Q: What does r2SCAN+rVV10 on rev-vdW-DF2 geometries give for an ordered monolayer of the phosphonic acid C11H25O3P (R-PO(OH)2 → RPO3H* + ½ H2, R = undecyl) on bare Au(111) substrate (packing density 3.92 molecules/nm², 2 per supercell) (remark: not checked against measurements; without the herringbone reconstruction)?
A: The per-molecule reaction energy ΔEr (from the uncoated surface and gaseous reactant, ΔEr < 0 favorable) is -1.38 eV and the φ (uncoated substrate) is 5.30 eV.

Q: What does rev-vdW-DF2 give for an ordered monolayer of the carboxylic acid C13H26O2 (R-COOH → RCOO* + ½ H2, R = dodecyl) on bare Ir(111) substrate (packing density 3.93 molecules/nm², 1 per supercell) (remark: not checked against measurements; a thicker slab probably binds a little more strongly)?
A: The per-molecule reaction energy ΔEr (from the uncoated surface and gaseous reactant, ΔEr < 0 favorable) is -1.72 eV and the ΔE_rxn per unit area (vs uncoated surface + gas, negative if exothermic) is -6.7 eV/nm².

Task: estimate the rev-vdW-DF2 result for an ordered monolayer of the carboxylic acid C7H6O2 (R-COOH → RCOO* + ½ H2, R = phenyl) on bare ZrN(100) (3.18 molecules per nm², 1 per cell) (remark: not checked against measurements).
Answer: per-molecule reaction energy ΔEr (from the uncoated surface and gaseous reactant, ΔEr < 0 favorable) -3.16 eV, ΔE_rxn per unit area (vs uncoated surface + gas, negative if exothermic) -10.1 eV/nm² and φ (uncoated substrate) 2.73 eV

Task: estimate the optB88-vdW on rev-vdW-DF2 geometries result for an ordered monolayer of the thiol C18H38S (R-SH → RS* + ½ H2, R = octadecyl) on bare Co(0001) (4.76 molecules per nm², 1 per cell) (remark: not checked against measurements).
Answer: per-molecule reaction energy ΔEr (from the uncoated surface and gaseous reactant, ΔEr < 0 favorable) -3.71 eV

Q: What does BEEF-vdW on rev-vdW-DF2 geometries give for an ordered monolayer of the carboxylic acid C5H10O2 (R-COOH → RCOO* + H*, R = butyl, H* on a surface anion) on bare GeO2(110) in the rutile structure (packing density 3.74 molecules/nm², 2 per supercell) (remark: not checked against measurements; sensitive to the slab's thickness)?
A: The per-molecule reaction energy ΔEr (from the uncoated surface and gaseous reactant, ΔEr < 0 favorable) is -1.68 eV.

Task: estimate the optB88-vdW on rev-vdW-DF2 geometries result for an ordered monolayer of the amine C10H6F17N (R-NH2 → RNH2*, R = 1H,1H,2H,2H-perfluorodecyl) on bare TiN(100) (3.2 molecules per nm², 2 per cell) (remark: not checked against measurements).
Answer: per-molecule reaction energy ΔEr (from the uncoated surface and gaseous reactant, ΔEr < 0 favorable) -2.09 eV

Q: What does r2SCAN+rVV10 on rev-vdW-DF2 geometries give for an ordered monolayer of the sulfonic acid C12H26O3S (R-SO3H → RSO3* + H*, R = dodecyl, H* on a surface anion) on pristine (110) face of RuO2 (packing density 5.1 molecules/nm², 2 per supercell) (remark: not checked against measurements; r2SCAN+rVV10's magnetism here may be an artefact; not every molecule is bonded to the surface; protons moved, so the layer isn't quite the equation's product; without spin, though the layer may be magnetic)?
A: The per-molecule reaction energy ΔEr (from the uncoated surface and gaseous reactant, ΔEr < 0 favorable) is -3.09 eV.

Q: What does BEEF-vdW on rev-vdW-DF2 geometries give for an ordered monolayer of the carboxylic acid C9H18O2 (R-COOH → RCOO* + ½ H2, R = octyl) on unpassivated tetragonal W2N(001) slab with the β-Mo2N structure (packing density 5.46 molecules/nm², 1 per supercell) (remark: not checked against measurements; the uncoated surface has a lower, rebuilt form)?
A: The per-molecule reaction energy ΔEr (from the uncoated surface and gaseous reactant, ΔEr < 0 favorable) is -2.92 eV.

Q: What does optB88-vdW on rev-vdW-DF2 geometries give for an ordered monolayer of the carboxylic acid C13H23F3O2 (R-COOH → RCOO* + ½ H2, R = 12,12,12-trifluorododecyl) on bare Ta(110) substrate (packing density 4.35 molecules/nm², 1 per supercell) (remark: not checked against measurements; a carboxylate has bent over, and binds through its carbon too)?
A: The per-molecule reaction energy ΔEr (from the uncoated surface and gaseous reactant, ΔEr < 0 favorable) is -4.73 eV.

Q: What does BEEF-vdW on rev-vdW-DF2 geometries give for an ordered monolayer of the carboxylic acid C13H26O2 (R-COOH → RCOO* + H*, R = dodecyl, H* on a surface anion) on pristine (10-10) face of GaN (packing density 4.06 molecules/nm², 2 per supercell) (remark: not checked against measurements)?
A: The per-molecule reaction energy ΔEr (from the uncoated surface and gaseous reactant, ΔEr < 0 favorable) is -3.58 eV.

Task: estimate the r2SCAN+rVV10 on rev-vdW-DF2 geometries result for an ordered monolayer of C6H6O (R-OH → RO* + H*, R = phenyl, H* on a surface anion) on adsorbate-free anatase TiO2(101) (packing density 2.58 molecules/nm², 1 per supercell) (remark: not checked against measurements).
Answer: per-molecule reaction energy ΔEr (from the uncoated surface and gaseous reactant, ΔEr < 0 favorable) -1.40 eV

Task: estimate the optB88-vdW on rev-vdW-DF2 geometries result for an ordered monolayer of the amine C8H19N (R-NH2 → RNH2*, R = octyl) on bare CoSi2(111), ending in a Si-Co-Si trilayer (5.47 molecules per nm², 2 per cell) (remark: not checked against measurements; not every molecule is bonded to the surface).
Answer: per-molecule reaction energy ΔEr (from the uncoated surface and gaseous reactant, ΔEr < 0 favorable) -1.14 eV

Q: What does r2SCAN+rVV10 on rev-vdW-DF2 geometries give for an ordered monolayer of the carboxylic acid C13H23F3O2 (R-COOH → RCOO* + ½ H2, R = 12,12,12-trifluorododecyl) on bare Pt(111) substrate (packing density 4.28 molecules/nm², 2 per supercell) (remark: not checked against measurements)?
A: The per-molecule reaction energy ΔEr (from the uncoated surface and gaseous reactant, ΔEr < 0 favorable) is -1.41 eV and the φ (uncoated substrate) is 5.84 eV.

Q: What does rev-vdW-DF2 give for an ordered monolayer of the carboxylic acid C12H22O2 (R-COOH → RCOO* + ½ H2, R = undec-10-enyl) on bare Al(111) (4.15 molecules per nm², 2 per cell) (remark: not checked against measurements; a thicker slab binds a little more weakly)?
A: The per-molecule reaction energy ΔEr (from the uncoated surface and gaseous reactant, ΔEr < 0 favorable) is -2.61 eV and the ΔE_rxn per unit area (vs uncoated surface + gas, negative if exothermic) is -10.8 eV/nm².

Task: estimate the optB88-vdW on rev-vdW-DF2 geometries result for an ordered monolayer of the sulfonic acid C6H6O3S (R-SO3H → RSO3* + H*, R = phenyl, H* on a surface anion) on uncoated hexagonal La2O3 (0001) (packing density 3.74 molecules/nm², 2 per supercell) (remark: not checked against measurements; includes a rearrangement of the surface).
Answer: per-molecule reaction energy ΔEr (from the uncoated surface and gaseous reactant, ΔEr < 0 favorable) -3.12 eV

Q: What does rev-vdW-DF2 give for an ordered monolayer of the alkyne C6H10 (R-C≡CH → RCC* + ½ H2, R = butyl) on pristine (110) face of RuAl (packing density 5.32 molecules/nm², 2 per supercell) (remark: not checked against measurements; r2SCAN+rVV10's magnetism here may be an artefact)?
A: The per-molecule reaction energy ΔEr (from the uncoated surface and gaseous reactant, ΔEr < 0 favorable) is -2.36 eV, the ΔE_rxn per unit area (vs uncoated surface + gas, negative if exothermic) is -12.5 eV/nm² and the φ (uncoated substrate) is 4.94 eV.

Task: estimate the rev-vdW-DF2 result for an ordered monolayer of the amine C18H39N (R-NH2 → RNH2*, R = octadecyl) on bare MgO(100) (4.55 molecules per nm², 2 per cell) (remark: not checked against measurements).
Answer: per-molecule reaction energy ΔEr (from the uncoated surface and gaseous reactant, ΔEr < 0 favorable) -2.11 eV and ΔE_rxn per unit area (vs uncoated surface + gas, negative if exothermic) -9.6 eV/nm²

Task: estimate the r2SCAN+rVV10 on rev-vdW-DF2 geometries result for an ordered monolayer of the carboxylic acid C7H5F9O2 (R-COOH → RCOO* + ½ H2, R = 1H,1H,2H,2H-perfluorohexyl) on bare Rh(111) substrate (packing density 2.3 molecules/nm², 1 per supercell) (remark: not checked against measurements).
Answer: per-molecule reaction energy ΔEr (from the uncoated surface and gaseous reactant, ΔEr < 0 favorable) -1.49 eV and φ (uncoated substrate) 5.25 eV

Task: estimate the optB88-vdW on rev-vdW-DF2 geometries result for an ordered monolayer of the thiol C4H10S (R-SH → RS* + H*, R = butyl, H* on a surface anion) on clean (001) surface of monoclinic ZrO2 (packing density 2.48 molecules/nm², 2 per supercell) (remark: not checked against measurements; the surface may rebuild to a lower form).
Answer: per-molecule reaction energy ΔEr (from the uncoated surface and gaseous reactant, ΔEr < 0 favorable) -1.92 eV

Q: What does BEEF-vdW on rev-vdW-DF2 geometries give for an ordered monolayer of the amine C6H7N (R-NH2 → RNH2*, R = phenyl) on bare Pd(111) substrate (packing density 5.09 molecules/nm², 2 per supercell) (remark: not checked against measurements; r2SCAN+rVV10's magnetism here may be an artefact; not every molecule is bonded to the surface; without spin, though the layer may be magnetic)?
A: The per-molecule reaction energy ΔEr (from the uncoated surface and gaseous reactant, ΔEr < 0 favorable) is -0.45 eV.

Task: estimate the r2SCAN+rVV10 on rev-vdW-DF2 geometries result for an ordered monolayer of the sulfonic acid C4H10O3S (R-SO3H → RSO3* + ½ H2, R = butyl) on pristine (110) face of NiAl (packing density 3.46 molecules/nm², 2 per supercell) (remark: not checked against measurements).
Answer: per-molecule reaction energy ΔEr (from the uncoated surface and gaseous reactant, ΔEr < 0 favorable) -2.15 eV and φ (uncoated substrate) 4.88 eV

Q: What does optB88-vdW on rev-vdW-DF2 geometries give for an ordered monolayer of the amine C10H6F17N (R-NH2 → RNH2*, R = 1H,1H,2H,2H-perfluorodecyl) on bare rutile SnO2(110) (1.86 molecules per nm², 2 per cell) (remark: not checked against measurements; sensitive to the slab's thickness)?
A: The per-molecule reaction energy ΔEr (from the uncoated surface and gaseous reactant, ΔEr < 0 favorable) is -3.04 eV.

Task: estimate the optB88-vdW on rev-vdW-DF2 geometries result for an ordered monolayer of the alcohol C10H5F17O (R-OH → RO* + H*, R = 1H,1H,2H,2H-perfluorodecyl, H* on a surface anion) on pristine (10-10) face of AlN (packing density 3.24 molecules/nm², 1 per supercell) (remark: not checked against measurements).
Answer: per-molecule reaction energy ΔEr (from the uncoated surface and gaseous reactant, ΔEr < 0 favorable) -4.38 eV

Q: What does BEEF-vdW on rev-vdW-DF2 geometries give for an ordered monolayer of the amine C8H19N (R-NH2 → RNH2*, R = octyl) on pristine (100) face of TiC (packing density 3.57 molecules/nm², 1 per supercell) (remark: not checked against measurements)?
A: The per-molecule reaction energy ΔEr (from the uncoated surface and gaseous reactant, ΔEr < 0 favorable) is -0.96 eV and the φ (uncoated substrate) is 4.65 eV.

Task: estimate the BEEF-vdW on rev-vdW-DF2 geometries result for an ordered monolayer of the thiol C10H5F17S (R-SH → RS* + ½ H2, R = 1H,1H,2H,2H-perfluorodecyl) on bare Ni(111) substrate (packing density 2.75 molecules/nm², 1 per supercell) (remark: not checked against measurements).
Answer: per-molecule reaction energy ΔEr (from the uncoated surface and gaseous reactant, ΔEr < 0 favorable) -2.12 eV and φ (uncoated substrate) 5.28 eV

Task: estimate the rev-vdW-DF2 result for an ordered monolayer of the alcohol C4H10O (R-OH → RO* + ½ H2, R = butyl) on bare Mo(110) substrate (packing density 4.09 molecules/nm², 2 per supercell) (remark: not checked against measurements).
Answer: per-molecule reaction energy ΔEr (from the uncoated surface and gaseous reactant, ΔEr < 0 favorable) -1.96 eV, ΔE_rxn per unit area (vs uncoated surface + gas, negative if exothermic) -8.0 eV/nm² and φ (uncoated substrate) 4.85 eV

Q: What does BEEF-vdW on rev-vdW-DF2 geometries give for an ordered monolayer of the silanetriol C10H7F17O3Si (O-H* + R-Si(OH)3 → O-Si(OH)2R* + H2O, R = 1H,1H,2H,2H-perfluorodecyl) on Si(111), with one OH on each top Si atom (3.13 molecules per nm², 2 per cell) (remark: not checked against measurements; the silanes aren't cross-linked)?
A: The per-molecule reaction energy ΔEr (from the uncoated surface and gaseous reactant, ΔEr < 0 favorable) is -1.49 eV.

Q: What does optB88-vdW on rev-vdW-DF2 geometries give for an ordered monolayer of the phosphonic acid C18H39O3P (R-PO(OH)2 → RPO3H* + ½ H2, R = octadecyl) on bare Ti(0001) substrate (packing density 4.49 molecules/nm², 1 per supercell) (remark: not checked against measurements; r2SCAN+rVV10's magnetism here may be an artefact; without spin, though the layer may be magnetic)?
A: The per-molecule reaction energy ΔEr (from the uncoated surface and gaseous reactant, ΔEr < 0 favorable) is -6.05 eV.

Task: estimate the BEEF-vdW on rev-vdW-DF2 geometries result for an ordered monolayer of the phosphonic acid C6H2F5O3P (R-PO(OH)2 → RPO3H* + ½ H2, R = pentafluorophenyl) on bare Ru(0001) substrate (packing density 2.65 molecules/nm², 1 per supercell) (remark: not checked against measurements).
Answer: per-molecule reaction energy ΔEr (from the uncoated surface and gaseous reactant, ΔEr < 0 favorable) -1.74 eV and φ (uncoated substrate) 5.24 eV

Q: What does rev-vdW-DF2 give for an ordered monolayer of the carboxylic acid C13H10O2 (R-COOH → RCOO* + H*, R = biphenyl-4-yl, H* on a surface anion) on clean wurtzite ZnO(10-10) slab (packing density 2.39 molecules/nm², 2 per supercell) (remark: not checked against measurements)?
A: The per-molecule reaction energy ΔEr (from the uncoated surface and gaseous reactant, ΔEr < 0 favorable) is -2.90 eV and the ΔE_rxn per unit area (vs uncoated surface + gas, negative if exothermic) is -6.9 eV/nm².

Task: estimate the r2SCAN+rVV10 on rev-vdW-DF2 geometries result for an ordered monolayer of the thiol C10H5F17S (R-SH → RS* + ½ H2, R = 1H,1H,2H,2H-perfluorodecyl) on bare Cu(110) substrate (packing density 3.72 molecules/nm², 2 per supercell) (remark: not checked against measurements; without the metal adatoms that real thiolates bind; a thicker slab binds a little more weakly).
Answer: per-molecule reaction energy ΔEr (from the uncoated surface and gaseous reactant, ΔEr < 0 favorable) -2.49 eV

Task: estimate the rev-vdW-DF2 result for an ordered monolayer of the silanetriol C11H24O3Si (O-H* + R-Si(OH)3 → O-Si(OH)2R* + H2O, R = undec-10-enyl) on hydroxylated α-Al2O3(0001) surface with 15.3 bridging OH groups per nm² (packing density 5.11 molecules/nm², 1 per supercell) (remark: not checked against measurements; the silanes aren't cross-linked).
Answer: per-molecule reaction energy ΔEr (from the uncoated surface and gaseous reactant, ΔEr < 0 favorable) -0.78 eV and ΔE_rxn per unit area (vs uncoated surface + gas, negative if exothermic) -4.0 eV/nm²